formula; space group; system; theory; remark; result
Ag2MgSe4Ti; I-4; +1.5% shear deformation between [110] and [001]; TPSSh; -; computed E_gap 1.8 eV
AgRu7; P4/mmm; on the lattice of AgCu7; HSE06; without LO-TO splitting; highest phonon wavenumber at q = 0 (without LO–TO splitting) 303 1/cm
Bi6CaIn3Sr2; C2/m; +1.5% shear deformation between [001] and [010]; GGA-PBEsol; without LO-TO splitting; highest phonon wavenumber at q = 0 (without LO–TO splitting) 149 1/cm
GaIr2Mg; Fm-3m; -; GGA-PBEsol; -; lowest Γ-point phonon frequency excluding acoustic modes (imaginary reported as negative) 139.9 1/cm
SiY5; C2/m; -; LDA; doubtful: it includes the strain energy of another functional's geometry; formation energy -0.1 eV atom⁻¹
ordered Ga0.75Al0.25P0.5As0.5; R3m; biaxially strained by +2% in the (11-20) plane; LDA; -; cell volume per atom 22 Å³ per atom
ordered Zn0.5Cd0.5S0.5Se0.5; Cm; -; GGA-PBEsol; -; cell volume per atom 23 Å³ per atom
VPd5; Cmmm; -; BEEF-vdW; -; magnetic moment per atom 0.2 μ_B/atom
MoNb3C2N2; P4/mmm; -; GGA-PBEsol; -; cell volume per atom 11 Å³ per atom
As4Ga5In2P3; R3m; -; PET-OMAD-S (machine-learned potential); -; formation energy -0.3 eV atom⁻¹
Si3Y2; Fdd2; at the lattice parameters of Sc2Si3; r²SCAN; -; DOS within ~0.2 eV of EF 0.319 states/eV per atom
Ba3O9Sc2Zr; P-3m1; -; LDA; doubtful: it includes the strain energy of another functional's geometry; formation energy -3.4 eV atom⁻¹